First-principles data

2H-niobium(IV) selenide, (0001) in-plane biaxial strain of +1.5% | LDA | lowest optical phonon at the zone centre (negative if imaginary) 20.07 cm⁻¹
tetragonal Na₃LiO₂ (P-4m2) | r2SCAN | calculated smallest direct gap 3.185 eV
orthorhombic In₃GaSbAs₃ (Amm2) | LDA | bulk modulus 58 GPa
orthorhombic Ti₂C (dititanium carbide) (Pbcn) | LAK | volume 13.4 Å³/atom
monoclinic Mg₂CdHgZnSe₅ (Cm) | LDA | hole mass (harmonic mean over directions) 0.219 m_e
Ti2Ta (Cmcm), on the lattice of Ti2V | PBEsol | density of states within about 0.2 eV of the Fermi level 1.116 states/eV per atom
hexagonal Rb₂NaP (P6₃/mmc), under biaxial strain of +1.5% in the (0001) plane, other dimensions fixed | DD-RSH-CAM | calculated smallest direct gap 1.071 eV
tetragonal MgTl₂SiTe₄ (I-42m), +3% uniaxial strain parallel to [100] | DD-r²SCANH | calculated band gap 1.47 eV